Simulation summary

According to HSE06 on r²SCAN geometries, an In atom (neighbours O at 2.01, 2.03, 2.17 and 2.54 Å; H at 1.82 Å; nearest metal Ga at 2.97 Å; 1.62 Å from the defect) at an O vacancy holding one H (charge 0; as H on metal; the missing O was bonded to 2 In, 1 Ga and 1 Zn; nearest metals In at 1.6 Å, Ga at 2.3 Å, Zn at 2.3 Å, In at 2.4 Å and Ga at 3.4 Å) in a-InGaZnO4 model prepared by cooling at 3 K/ps (remark: a learned potential made the glass; it may ionize in a larger cell; this form is never the stable one in HSE06) has a s contribution to the local spin moment in the PAW sphere of -0.002 electrons, a np↑ − np↓ within the atomic PAW sphere of 0.001 electrons and a net spin of d character in the atom's projector augmented-wave sphere of 0.008 electrons.